DFT results

Within r2SCAN+rVV10, SnPbRb2O3 in R3m, no. 160 is found to have a crystal density of 5.56 g/cm³, a decomposition energy (negative if stable) of 45 meV atom⁻¹ and an atomization energy per atom of 3.91 eV/atom.

Al3Be2Ni4 in I4/mmm, no. 139 was studied in r2SCAN, where its crystal density equals 5.76 g/cm³, its decomposition energy (negative if stable) equals 28 meV atom⁻¹, its atomization energy per atom equals 4.65 eV/atom and its electronic density of states at the Fermi level N(EF) equals 0.38 per eV per atom.